First-principles data

SnSSe/SnSe₂ van der Waals bilayer sliding from AbC AcB to AbC BaC stacking, upper SnSSe layer with S facing SnSe₂, Se facing vacuum and Sn in between, site order bottom to top, uppercase = anion, coherently strained layers / LDA (remark: not checked against measurements) / maximum interlayer shear stress for sliding out of AbC BaC stacking: 656 MPa
bilayer of GaSe-type GaInS2 (S-In-Ga-S from the bottom) on HfSe2 sliding from AbC AccA to AbC BaaB stacking, site order bottom to top, uppercase = anion, coherently strained layers / r2SCAN+rVV10 (remark: not checked against measurements; the shear stress is rough) / peak interlayer shear stress out of AbC AccA stacking: 351 MPa
antiparallel bilayer PtS₂ sliding from AbC AcB to AbC BaC stacking, biaxial strain of +4%, stacking sequence read from the bottom up, capital letters denote anions / optB86b-vdW (remark: not checked against measurements) / maximum lateral force per unit area during interlayer sliding: 580 MPa
bilayer of H-MoSTe (Te-Mo-S from the bottom) on MoSe2 sliding from AbA BcB to AbA CaC stacking, site order bottom to top, uppercase = anion, coherently strained layers / LDA (remark: not checked against measurements) / maximum shear stress along the interlayer sliding path out of AbA CaC: 672 MPa
parallel bilayer MoS₂ on the sliding pathway with initial state AbA BcB and final state AbA CaC, biaxial strain of -4%, stacking sequence read from the bottom up, capital letters denote anions / rev-vdW-DF2 (remark: not checked against measurements) / maximum lateral force per unit area during interlayer sliding: 488 MPa